Computed values

Crystal & Space group & Case & Theory & Remark & Result \\
\hline
amorphous In2O3 & - & In atom (bonded to 5 O at 2.07 to 2.30 Å), defect-free, quenched sample 3 & r²SCAN & such values missed their lab check, which had only other elements; a learned potential made the glass; the sign means little, as η is near 1 & quadrupole coupling C_Q of ¹¹⁵In -230 MHz; field-gradient asymmetry η 0.94 \\
interstitial O in amorphous In-Zn oxide (In:Zn = 1:5) & - & at a site where it rests at charge 0 as a peroxide ion, with O bonded to Zn at 1.99 Å, Zn at 2.01 Å, Zn at 2.30 Å, and O bonded to Zn at 1.96 Å, Zn at 2.05 Å & HSE06 & a learned potential made the glass; not checked against measurements, and a related check on crystals missed; a single hole may be bound too weakly; one site in one model & transition level below conduction band (0/-1) -0.15 eV; transition level below conduction band (-1/-2) 0.87 eV; transition level above valence band (0/-1) 2.11 eV; transition level above valence band (-1/-2) 1.08 eV \\
amorphous In-Zn oxide (In:Zn = 1:1) & - & Zn atom (bonded to 4 O; 2.61 Å from the defect) at an O vacancy holding two H (charge +2; as one H on metal and a hydroxyl; the missing O was bonded to 4 In; nearest metals In at 1.9 Å, In at 2.2 Å, In at 2.3 Å, In at 2.3 Å and Zn at 3.5 Å) & r²SCAN & such values missed their lab check; a learned potential made the glass & quadrupole coupling C_Q of ⁶⁷Zn -18.8 MHz; field-gradient asymmetry η 0.62 \\
amorphous In-Ga-Zn oxide (In:Ga:Zn = 3:1:1) & - & O atom (bonded to 2 In and 1 Zn at 1.91 to 2.11 Å), defect-free, quenched sample 4 & HSE06 on r2SCAN geometries & such values missed their lab check; a learned potential made the glass & quadrupole coupling C_Q of ¹⁷O 4.39 MHz \\
cubic gallium phosphide & - & Ge replacing Ga & DD-RSH-CAM & a lower state may be missing; a charge may not be stable; this method missed its lab check on levels & zero phonon line (hole capture at charge 0) 2.06 eV; relaxation energy (hole capture at charge 0) 0.27 eV; mean phonon energy (hole capture at charge 0) 38 meV; lower bound on the Huang Rhys factor (hole capture at charge 0) 7.3; classical barrier to nonradiative capture (hole capture at charge 0) 2.90 eV; emission peak if radiative (hole capture at charge 0) 1.78 eV \\
zirconium trialuminide & I4/mmm, No. 139 & random distribution of Al on the Zr sublattice, D023 structure, 12.0 per 100 lattice sites, or 48% of the Zr sites & r2SCAN on PBEsol geometries & - & density of states at the Fermi level 0.38 states/(eV atom) \\
gaseous Si(OH)(CH3)(OSiH3)2 & - & - & ωB97X-D3(BJ) & - & dipole moment 0.54 D \\
β-Si$_3$N$_4$(0001) with mixed OH/NH termination (6.0 and 6.0 groups per nm², respectively) & - & 3-hexyne adsorbed, 1.50 nm² cell & optB88-vdW//r2SCAN+rVV10 & not checked against measurements; the slab has a lower form & molecular adsorption energy (negative if bound) -0.75 eV \\
clean (110) surface of tungsten & - & reaction Mo(PhEt)2 → C16H19Mo* + H* (by C-H scission; Mo(PhEt)2 = bis(ethylbenzene)molybdenum), 1.13 nm² cell, gas at 10 Pa & transition-state theory on optB88-vdW//r2SCAN+rVV10 & r2SCAN+rVV10 missed its lab check on sticking probabilities; a lower, reacted state exists; a structure isn't fully relaxed; crowded by its periodic images & log10 of the reaction probability per collision (250 °C) 0.0 \\
rutile tin dioxide & - & Co in an interstitial position & r2SCAN with HSE06 band edges & a lower state may be missing; a further charge may be stable & highest stable charge 3 e; lowest stable charge 1 e \\
Ir(CH$_3$NC(CH$_3$)NCH$_2$)(CO)$_2$(a) → Ir(CO)$_2$(a) + CH$_3$NC(CH$_3$)NCH$_2$(a) on iridium (111) & - & - & RPBE//rev-vdW-DF2 & - & activation barrier from the adsorbed reactant 0.25 eV \\
TiN(100) (clean surface) & - & reaction Mo(NtBu)2(NMe2)2 → Mo(NtBu)2(NMe2)* + NMe2* (Mo(NtBu)2(NMe2)2 = bis(tert-butylimido)bis(dimethylamido)molybdenum) at a full inhibitor layer of trimethoxy(propyl)silane (bound by Si(nPr)(OMe)3 → SiC5H13O2* + CH3O*; 1.7 per nm²), less one molecule per cell,, 1.78 nm² cell & rev-vdW-DF2//r2SCAN+rVV10 & not checked against measurements; from a constrained structure, not a true saddle & transition-state energy (relative to the separated reactants) 1.06 eV; activation barrier (from the adsorbed state) 1.44 eV; shift of the transition-state energy by the inhibitor (inhibited less uninhibited surface, each at its best site) 3.24 eV \\